At the r2SCAN meta-GGA level, tetragonal ordered Pt3Ga0.5Al0.5 (P4/mmm) shows a volume per atom of 14.8 Å^3/atom. According to r2SCAN meta-GGA, orthorhombic CaAuGaAl intermetallic (Cmc21) has a volume per atom of 19.7 Å^3/atom. At the r2SCAN meta-GGA level, orthorhombic silver palladium oxide (AgPd3O6) (Cmmm) shows a volume per atom of 11.4 Å^3/atom. According to r2SCAN+rVV10, monoclinic Au2GeBr6 (C2/c) has a volume per atom of 36.6 Å^3/atom.